- La3Bi2Te [Immm], (001) surface, 13.8 Å film: r²SCAN density of states within about 0.2 eV of the Fermi level 0.526 states/eV per atom
- (10-10)-oriented ScCu3Ga2 surface [P63/mmc, No. 194], 10.7 Å slab: r²SCAN mean distance to the nearest neighbour 2.515 Å, distance between the film's outermost nuclei 9.523 Å, shortest distance between two atoms 2.432 Å